First-principles data

Calculations on Hf2FeCo3 [R-3m, #166] with r²SCAN yield a ρλ product along the least favorable axis of 18.0 ×10⁻¹⁶ Ω m² and a degree of spin polarization of the current of 46 %.

Calculations on Zr6PdGe2 [P-62m, #189] with r²SCAN yield an electronic density of states at the Fermi level N(E_F) of 0.87 per eV per atom.